Computed values

Compound, Space group, Theory, Remark, Energy of formation [eV per atom]
IrBiTe, "Pca2₁, #29", LDA, doubtful: it includes the strain energy of another functional's geometry, -0.24